Computed values

vacuum-separated HfO$_{2}$ (011) slab containing 4 cation layers and constructed from the monoclinic structure (space group P21/c), clean surface by HSE06 on r2SCAN+rVV10 geometries (remark: not checked against measurements; the k-mesh can miss a band edge) => electron affinity measured from the bulk E$_{C}$ to the mean of the two surface vacuum levels 1.41 eV
a free-standing (-111) film of 6 cation layers cut from monoclinic (P21/c) Hf0.5Zr0.5O2, Hf and Zr in alternate planes, bare by r2SCAN+rVV10 (remark: not checked against measurements; the k-mesh can miss a band edge) => electron affinity measured from the bulk E$_{C}$ to the mean of the two surface vacuum levels 2.95 eV
vacuum-separated ZrO$_{2}$ ($\bar{1}$11) slab containing 5 cation layers and constructed from the monoclinic structure (space group P21/c), 1 HF adsorbed on each surface per 44 Å² cell by r2SCAN+rVV10 (remark: not checked against measurements; sensitive to the arrangement of H; the k-mesh can miss a band edge) => electron affinity measured from the bulk E$_{C}$ to the mean of the two surface vacuum levels 2.60 eV